First-principles data

crystal, space group, method, calculated band-gap energy [eV], expt.
FeMn3S6, "R-3, rhombohedral", r2SCAN, 0.00, -
rock-salt BaS, Fm-3m, HSE06, 3.13, "band gap 3.81 eV (NaCl type, single crystal, 2 K, indirect, X conduction band to Gamma valence band)"
Ta3YN6, "P21/m, monoclinic", r2SCAN, 0.54, -
Y2BaSi2O7F2, "P-1, triclinic", HSE06, 6.93, -